HSE06 run on m-HfO2, (N_O + H_i) complex, on the O site with 3 Hf neighbours at a mean 2.08 Å, net spin 0 μB at charge +2 and 1 μB at charge +1 (remark: a lower electronic state was found; one charge is never the lowest (negative U); the host also self-traps holes; such energies were too low in their lab check) finished: vertical photoionization energy (hole release from charge +2) = 5.54 eV
HSE06 on r2SCAN geometries run on one Ga interstitial in FSG (SiOF) with 7% F, charge +2, Fermi level at mid-gap, mean over cells' lowest sites (remark: not checked against measurements; the glass is a bond-switching model) finished: solution energy (against a free Ga atom) = 1.30 eV